First-principles data

Crystal	System	Functional	In-C interatomic distance at the TS geometry (min. of 5 bonds broken in the reaction) [Å]	Longest of the 5 scissile In–C bond lengths in the TS geometry [Å]	Lower bound on the saddle-point imaginary frequency [cm^-1]	Zero-point energy of the transition state less that of the separated reactants [eV]
clean (110) facet of Mo	reaction InCp → In* + C5H5* (InCp = (cyclopentadienyl)indium), 1.12 nm² supercell	r²SCAN+rVV10	2.79	4.55	46	-0.09